According to EAM (force field), tetragonal Ti3Mo2Pt (space group P4/mmm) (at 2 GPa) (remark: without LO-TO splitting) has a top optical phonon of 253 cm⁻¹.

At the r2SCAN level, tetragonal TaRhNiMn (space group I-4m2) shows a net moment of 0.00 μB per atom.